Simulation summary

Compound & Symmetry & Theory & Remark & ΔH$_{mix}$ relative to Fe$_{6}$CoPt (P4/mmm) and Fe$_{6}$NiPt (P4/mmm) [meV per atom] \\
\hline
Pt$_{2}$NiCoFe$_{12}$ & I4/mmm & SCAN & doubtful: it includes the strain energy of another functional's geometry & 0.122 \\